Relaxed structures from a DFT study of a free-standing 0.95 nm diameter [2-1-10] nanowire of Al3Ir (P63/mmc); 20 atoms per repeat

They can include metastable forms, forms that only their symmetry keeps from distorting, and reference structures, such as a clean host or a free molecule. Many lattices were held, and may come from another functional.

A wire (15 Al and 5 Ir atoms), relaxed in PBEsol:
20
Lattice="4.2693 0 0 0 21.1 0 0 -10.55 18.2731" pbc="T F F"
Al 2.135 5.426 5.368
Al 0 4.066 6.124
Al 2.135 7.834 6.509
Ir 0 6.515 6.611
Ir 2.135 3.114 6.86
Al 0 8.759 7.721
Al 2.135 5.37 7.931
Al 0 2.065 7.95
Al 2.135 9.681 9.108
Al 0 6.492 9.206
Al 2.135 3.068 9.308
Ir 0 8.812 10.172
Al 2.135 0.572 10.351
Ir 0 1.79 10.418
Ir 2.135 5.389 10.39
Al 0 4.172 10.826
Al 2.135 7.808 10.878
Al 2.135 2.715 11.999
Al 0 6.692 12.03
Al 2.135 5.16 12.969

A wire (15 Al and 5 Ir atoms), relaxed in r2SCAN:
20
Lattice="4.2693 0 0 0 21.1 0 0 -10.55 18.2731" pbc="T F F"
Al 2.135 5.424 5.39
Al 0 4.071 6.132
Al 2.135 7.825 6.502
Ir 0 6.523 6.628
Ir 2.135 3.114 6.848
Al 0 8.755 7.73
Al 0 2.067 7.946
Al 2.135 5.369 7.938
Al 2.135 9.694 9.107
Al 0 6.492 9.215
Al 2.135 3.057 9.294
Ir 0 8.826 10.17
Al 2.135 0.576 10.373
Ir 0 1.787 10.413
Ir 2.135 5.379 10.399
Al 0 4.163 10.821
Al 2.135 7.804 10.861
Al 2.135 2.74 11.977
Al 0 6.679 12.007
Al 2.135 5.156 12.981
